Task: estimate the RPBE//r²SCAN+rVV10 result for the etch step (*O)3Si(OH) + H2O(g) → (*O)2Si(OH)2 + *OH (H2O breaking the Si-O back bond) on a-SiO2 with a free-OH surface coverage of 1.4 groups/nm² (at the silicon atom originally bound to oxygen at 1.62, 1.64, 1.64 and 1.66 Å, with the 1.66 Å bond being cleaved, 1.45 nm² slab model) (remark: r2SCAN+rVV10 missed its lab check on barriers; a higher saddle may lie on the way; one patch of a glass that a learned potential made; one site of one small amorphous model; other bonds change too; the surface is metastable, as it has a lower form).
Answer: reaction barrier measured from the adsorbed initial state 1.37 eV, saddle-point energy relative to the separated-reactant asymptote 0.90 eV, reverse barrier 2.14 eV and largest energy rise from any state to a later one on the reaction profile (overall barrier) 1.37 eV

Task: estimate the LDA result for rutile-type TiO2 with 1 Ta on the Ti sublattice and 1 N on the O sublattice per 16-formula-unit cell (energetically preferred among the configurations studied, no residual stress, space group No. 8 (Cm), a ≤ b (ideal rutile host axes), monodomain at 0 K with strain held fixed) (remark: the same calculation in r2SCAN+rVV10 missed its lab check; functionals disagree over twofold along one direction; functionals disagree on how polar it is; the cell is polar, so this may be a frozen ferroelectric's response; undoped rutile TiO2 comes out much too soft).
Answer: lowest principal static dielectric constant 182, second-largest eigenvalue of the total (electronic + ionic) dielectric tensor 257 and static dielectric constant κ along the highest-permittivity principal axis 319

Q: What does r2SCAN give for a Zn atom (bonded to 4 O; 3.70 Å from the defect) at an O vacancy holding two H (charge +2; as one H on metal and a hydroxyl; the missing O was bonded to 2 In and 1 Zn; nearest metals In at 2.0 Å, Zn at 2.5 Å, Zn at 2.8 Å, Zn at 3.7 Å and Ga at 4.0 Å) in underdense amorphous InGaZnO4 of density 4.75 g/cm³ (remark: such values missed their lab check; a learned potential made the glass; includes a lasting rearrangement of the glass)?
A: The ⁶⁷Zn NQCC (C_Q) is -17.0 MHz and the asymmetry parameter of the nuclear quadrupole interaction is 0.78.

Q: What does HSE06 give for O vacancy with added N near the amorphous Al2O3/amorphous InGa3Zn2O8 interface (4.9 Å from interface 1 on the amorphous InGa3Zn2O8 side) (remark: one site in one model)?
A: The net spin moment, q = -1 is 0.00 μB, the shortest bond length of the N atom, to Ga, charge state -1 is 1.887 Å and the net atomic charge on the N atom from IAO population analysis, charge state -1 is -1.10 e.

Q: What does scalar-relativistic r²SCAN give for an isolated system of one neutral boron atom and one neutral xenon atom (lowest-lying state found, unrestricted orbitals)?
A: The ⟨S^2⟩ at 1 Å separation is 3.76, the ⟨S^2⟩ at 1.1 Å separation is 3.76, the ⟨S^2⟩ at 1.2 Å separation is 3.76, the ⟨S^2⟩ at 1.3 Å separation is 3.76, the ⟨S^2⟩ at 1.4 Å separation is 3.76 and the ⟨S^2⟩ at 1.5 Å separation is 3.76.

Q: What does rev-vdW-DF2 give for an ordered monolayer of the carboxylic acid C12H24O2 (R-COOH → RCOO* + ½ H2, R = undecyl) on (0001) face of bare ruthenium (molecules packed at 5.29 per nm², 1 to a cell) (remark: this kind of calculation missed its lab check)?
A: The ML thickness (top atom of uncoated substrate to top atom of film, leaving out H) is 16.3 Å.

Task: estimate the RPBE at r²SCAN's lattice result for the Ga_{Al}-C_{O} associate in α-Al2O3 in R-3c, No. 167 (charge -1, C1 symmetry, local vibrational mode: the only one) (remark: its lab check passed, but had no case like this).
Answer: vibrational frequency in the harmonic approximation 974 1/cm

Q: What does r²SCAN-D4//ωB97X-D3(BJ) give for the gas-phase dissociative ionization e⁻ + HOCO → C(OH) + O⁺ + 2 e⁻ (parent molecule: hydroxyformyl radical) (remark: not checked against measurements)?
A: The thermochemical onset at 0 K is 20.47 eV.

Q: What does r²SCAN+rVV10 give for GaMe3 adsorbed on Si(100)-(2×1), with one Cl on each dimer atom (molecular adsorption, coverage 0.85 nm⁻²) (remark: at best metastable, as a reacted form is lower in r2SCAN+rVV10)?
A: The adsorbate charge state from Bader charge analysis (net charge, electron gain negative) is 0.00 e and the adsorbate-induced shift of the vacuum level is 0.09 eV.

Q: What does RPA@PBEsol//r²SCAN+rVV10 give for SiMe3Cl adsorbed on amorphous HfO2 with 6.7 OH per nm² (coverage 0.84 per nm², intact) (remark: not checked against measurements; one small patch, and a learned potential made the glass)?
A: The adsorption energy, defined as E(adsorbate/surface) − E(surface) − E(free adsorbate) is -0.64 eV.

Q: What does ωB97X-D3(BJ) give for the gas-phase protolysis WH2Cp2 + HCl → WHCp2Cl + H2?
A: The reaction entropy change ΔS at 298 K and a pressure of 1 bar is -22.7 J/(mol K) and the ΔZPVE from reactants to products is -6.7 kJ mol⁻¹.

Q: What does HSE06 on r²SCAN geometries give for bulk GaAs (F-43m) in which 3.12% of the arsenic sites are occupied by sulfur (impurity density 6.9×10²⁰ cm⁻³) (periodically repeated neutral dopants, lattice constants fixed at the undoped r2SCAN values, no SOC) (remark: not checked against measurements)?
A: The electron Fermi energy (EF − Ec) from the unperturbed host band structure at the same carrier concentration is 0.740 eV and the electronic density of states at EF from the undoped band structure, rigidly filled with the same number of conduction electrons is 4.4e+21 per eV per cm³.